{"compound": "Rh7Sr3B2", "space_group": "R-3m", "method": "r²SCAN", "absorption of a small sphere in water (400 to 700 nm) [μm²/μm³]": 24, "absorption of a small sphere in water (700 to 1350 nm) [μm²/μm³]": 4.3}
{"compound": "NiLa4B14", "space_group": "P4/mnc", "method": "r²SCAN", "absorption of a small sphere in water (400 to 700 nm) [μm²/μm³]": 18, "absorption of a small sphere in water (700 to 1350 nm) [μm²/μm³]": 8.0}
{"compound": "Ta2La2BaN6", "space_group": "I4/mmm", "method": "r²SCAN", "absorption of a small sphere in water (400 to 700 nm) [μm²/μm³]": 5.0, "absorption of a small sphere in water (700 to 1350 nm) [μm²/μm³]": 2.0}
{"compound": "GaZn16Y2", "space_group": "R3m", "method": "r²SCAN", "absorption of a small sphere in water (400 to 700 nm) [μm²/μm³]": 8.0, "absorption of a small sphere in water (700 to 1350 nm) [μm²/μm³]": 3.8}
{"compound": "AgMgCa2", "space_group": "Amm2", "method": "r²SCAN", "absorption of a small sphere in water (400 to 700 nm) [μm²/μm³]": 60, "absorption of a small sphere in water (700 to 1350 nm) [μm²/μm³]": 3.7}
{"compound": "InAuEr", "space_group": "P-62m", "method": "r²SCAN", "absorption of a small sphere in water (400 to 700 nm) [μm²/μm³]": 15, "absorption of a small sphere in water (700 to 1350 nm) [μm²/μm³]": 3.4}
{"compound": "Sn2AgSr2", "space_group": "C2/m", "method": "r²SCAN", "absorption of a small sphere in water (400 to 700 nm) [μm²/μm³]": 14, "absorption of a small sphere in water (700 to 1350 nm) [μm²/μm³]": 5.4}
{"compound": "Sc3Y5Se8", "space_group": "R-3m", "method": "r²SCAN", "absorption of a small sphere in water (400 to 700 nm) [μm²/μm³]": 49, "absorption of a small sphere in water (700 to 1350 nm) [μm²/μm³]": 6.4}
{"compound": "AlZnPtRu", "space_group": "F-43m", "method": "r²SCAN", "absorption of a small sphere in water (400 to 700 nm) [μm²/μm³]": 19, "absorption of a small sphere in water (700 to 1350 nm) [μm²/μm³]": 8.3}
{"compound": "AgMgScY", "space_group": "F-43m", "method": "r²SCAN", "absorption of a small sphere in water (400 to 700 nm) [μm²/μm³]": 23, "absorption of a small sphere in water (700 to 1350 nm) [μm²/μm³]": 8.9}
{"compound": "Zn3Ag2Cu", "space_group": "Cmmm", "method": "r²SCAN", "absorption of a small sphere in water (400 to 700 nm) [μm²/μm³]": 23, "absorption of a small sphere in water (700 to 1350 nm) [μm²/μm³]": 0.78}
{"compound": "PtRhZr2", "space_group": "Amm2", "method": "r²SCAN", "absorption of a small sphere in water (400 to 700 nm) [μm²/μm³]": 13, "absorption of a small sphere in water (700 to 1350 nm) [μm²/μm³]": 5.2}
{"compound": "PtRh", "space_group": "R-3m", "method": "r²SCAN", "absorption of a small sphere in water (400 to 700 nm) [μm²/μm³]": 7.4, "absorption of a small sphere in water (700 to 1350 nm) [μm²/μm³]": 1.5}
{"compound": "IrRh2Y5", "space_group": "Pbam", "method": "r²SCAN", "absorption of a small sphere in water (400 to 700 nm) [μm²/μm³]": 15, "absorption of a small sphere in water (700 to 1350 nm) [μm²/μm³]": 5.5}
{"compound": "Zr2HfMgC", "space_group": "P4/mmm", "method": "r²SCAN", "absorption of a small sphere in water (400 to 700 nm) [μm²/μm³]": 14, "absorption of a small sphere in water (700 to 1350 nm) [μm²/μm³]": 5.0}
{"compound": "Sn3Ni12Sb", "space_group": "P4/mmm", "method": "r²SCAN", "absorption of a small sphere in water (400 to 700 nm) [μm²/μm³]": 21, "absorption of a small sphere in water (700 to 1350 nm) [μm²/μm³]": 2.8}